Calculated properties

We ran LAK on r2SCAN geometries on an O atom (bonded to 1 Ga and 3 Zn; 2.94 Å from the defect) at interstitial H (charge -1; as H on metal; nearest metals Zn at 1.8 Å, Zn at 2.0 Å, Ga at 2.0 Å, Ga at 2.8 Å and Zn at 3.1 Å) in amorphous phase of InGaZnO4 (3 K/ps quench) (remark: such values missed their lab check; a learned potential made the glass; usually not the lowest form at this charge) and found that its ¹⁷O quadrupole coupling constant (C_Q) is -3.01 MHz.